V_O near the interface of amorphous Al2O3 deposited on monolayer WSe2, 2.1 Å into the amorphous Al2O3 from interface 2, at a site bonded to 3 Al | HISS (remark: one site in one model; a metastable level in HSE06; not converged with the cell's size; a lower structure may be missing; the same calculation in HSE06 missed its lab check) | (+2/+1) charge transition level above the VBM of monolayer WSe2 0.80 eV